Calculations on a 180° (11-20) domain wall in the R3c phase of LiNbO3 (the Y wall) with r²SCAN (remark: not checked against measurements) yield a domain wall energy density of 173.6 mJ/m², an Ea for one-step motion of the whole domain wall, per unit area of 42.8 mJ/m² and a ΔP (across the wall) of 166.5 μC cm⁻².